* triclinic Sn2Si2O7 (P-1): r2SCAN effective mass of electrons 2.00 m_e
* K2TeBr2Cl4 (I4/m): r2SCAN+rVV10 effective mass of electrons 0.87 m_e
* triclinic C15H13BrO4 (P-1): r2SCAN+rVV10 effective mass of electrons 8.10 m_e
* rhombohedral Na2BeGeCl6 (R3): r2SCAN+rVV10 effective mass of electrons 1.70 m_e
* Ba2GaO3F (P4/nmm): r2SCAN effective mass of electrons 0.45 m_e
* monoclinic C12H8N4O14Pr2 (C2/c): r2SCAN+rVV10 effective mass of electrons 11.00 m_e
* Rb2PuI4Cl2 (P-1): r2SCAN+rVV10 effective mass of electrons 27.00 m_e
* β-PtO2 (Pnnm): r2SCAN effective mass of electrons 1.90 m_e
* rhombohedral Na2AgPmBr6 (R3): r2SCAN+rVV10 effective mass of electrons 0.99 m_e
* HgPbP14 (Pnma): r2SCAN effective mass of electrons 1.10 m_e
* tetragonal Ag2CdGeTe4 (I-4): r2SCAN+rVV10 effective mass of electrons 0.07 m_e
* rhombohedral CsZn2CrBr8 (R-3): r2SCAN+U+rVV10 effective mass of electrons 5.70 m_e
* rhombohedral DyZnPO (R-3m): r2SCAN effective mass of electrons 0.74 m_e
* trigonal Sr5Ta4O15 (P-3c1): r2SCAN effective mass of electrons 1.40 m_e
* NaTiI4 (P2/m): r2SCAN+U+rVV10 effective mass of electrons 10.00 m_e
* rhombohedral Tl4Ho3PuS8 (R-3m): r2SCAN+rVV10 effective mass of electrons 11.00 m_e
* monoclinic HgCoV2O7 (C2): r2SCAN+U effective mass of electrons 1.40 m_e
* Rb4CePm3S8 (R-3m): r2SCAN+rVV10 effective mass of electrons 0.65 m_e
* monoclinic Na3Cr2PuS6 (C2/m): r2SCAN effective mass of electrons 1.50 m_e
* triclinic Pb2HgCrO6 (P-1): r2SCAN+rVV10 effective mass of electrons 3.40 m_e
* ScTaO4 (C2/c): r2SCAN effective mass of electrons 1.50 m_e
* orthorhombic LiTl2CuSe2 (Ibam): r2SCAN+rVV10 effective mass of electrons 0.27 m_e
* rhombohedral Rb2BrCl (R-3m): r2SCAN+rVV10 effective mass of electrons 0.41 m_e
* trigonal Fr2LiCrF6 (P-3m1): r2SCAN+U effective mass of electrons 25.00 m_e
* orthorhombic La4N2Se3 (Pnma): r2SCAN+rVV10 effective mass of electrons 1.10 m_e
* Tutton salt Cs2Zn(SO4)2·6H2O: r2SCAN effective mass of electrons 0.51 m_e
* orthorhombic La3AsTe6 (Cmc21): r2SCAN+rVV10 effective mass of electrons 0.78 m_e
* BiCrF6 (R-3): r2SCAN+U effective mass of electrons 1.20 m_e
* C2H4Li2N2O6S (P21/c): r2SCAN+rVV10 effective mass of electrons 4.90 m_e
* monoclinic CdZnTeSe (Cc): r2SCAN+rVV10 effective mass of electrons 0.11 m_e
* tetragonal MnCrSnO6 (P42nm): r2SCAN+U effective mass of electrons 16.00 m_e
* VOF3 (P212121): r2SCAN+rVV10 effective mass of electrons 21.00 m_e